DFT results

1. Sn2GeSi5 (R3m), P substituting for Si (next to 4 Si), 1 in 20: DFT (PBEsol) electronic density of states near the Fermi level (within about 0.4 eV) 0.139 states/eV per atom
2. SrMn2O4 (C2/c), Zn substituting for Mn (site 1 of 2), 1 in 8: HSE06 hybrid DFT calculated largest spacing between adjacent energy levels near the Fermi level 2.807 eV, calculated gap between the highest occupied and lowest unoccupied levels 0.611 eV, net spin magnetisation per cell 5 μ_B, maximum local spin moment 3.211 μ_B